First-principles data

orthorhombic Ag2SO4 (001) covered by rhombohedral YOF (0001) | r2SCAN+rVV10 with HSE06 band edges | Ev(YOF) - Ev(Ag2SO4): -0.63 eV | Ec(YOF) - Ec(Ag2SO4): 2.87 eV
tetragonal CdSnAs2 (101) covered by chalcopyrite AgAlTe2 (101), lattice match 2 | r2SCAN+rVV10 with HSE06 band edges (remark: this method missed its lab check) | Ev(AgAlTe2) - Ev(CdSnAs2): -0.67 eV | Ec(AgAlTe2) - Ec(CdSnAs2): 1.10 eV
hexagonal AgCoO2 (0001) covered by monoclinic AlGa3N4 (010) [wurtzite (11-20)] | r2SCAN+rVV10 with HSE06 band edges | Ev(AlGa3N4) - Ev(AgCoO2): -1.16 eV | Ec(AlGa3N4) - Ec(AgCoO2): -0.22 eV
cuprite Cu2O (110) covered by tetragonal Ba2ZnN2 (110) | r2SCAN+rVV10 with HSE06 band edges | Ev(Ba2ZnN2) - Ev(Cu2O): 0.54 eV | Ec(Ba2ZnN2) - Ec(Cu2O): -0.23 eV